1. amorphous ternary oxide containing gallium and zinc in a mole ratio of 5 to 1, Ga atom (bonded to 4 O at 1.81 to 1.86 Å), quenched structure 7, no defects: HSE06 on r2SCAN geometries (remark: such values missed their lab check; a learned potential made the glass) quadrupole coupling C_Q of ⁷¹Ga 9.3 MHz
2. amorphous ternary oxide containing gallium and zinc in a mole ratio of 2 to 1, Ga atom (bonded to 5 O at 1.87 to 2.08 Å), quenched structure 5, no defects: HSE06 on r2SCAN geometries (remark: such values missed their lab check; a learned potential made the glass) quadrupole coupling C_Q of ⁷¹Ga -20.3 MHz
3. amorphous ternary oxide containing indium and gallium in a mole ratio of 1 to 2, Ga atom (bonded to 5 O; to 6 O without the defect; 2.01 Å from the defect) at an O vacancy (charge +2; the missing O was bonded to 2 In and 1 Ga; nearest metals Ga at 2.0 Å, In at 2.1 Å, In at 2.5 Å, In at 3.0 Å and In at 3.2 Å): HSE06 on r2SCAN geometries (remark: such values missed their lab check; a learned potential made the glass; the sign means little, as η is near 1) quadrupole coupling C_Q of ⁷¹Ga -17.5 MHz
4. amorphous ternary oxide containing indium and gallium in a mole ratio of 1 to 5, Ga atom (bonded to 4 O; 3.89 Å from the defect) at an O vacancy (charge 0; the missing O was bonded to 1 In and 2 Ga; nearest metals Ga at 1.4 Å, In at 1.7 Å, Ga at 2.6 Å, Ga at 3.5 Å and Ga at 3.5 Å): HSE06 on r2SCAN geometries (remark: such values missed their lab check; a learned potential made the glass; includes a lasting rearrangement of the glass; the sign means little, as η is near 1) quadrupole coupling C_Q of ⁷¹Ga 15.0 MHz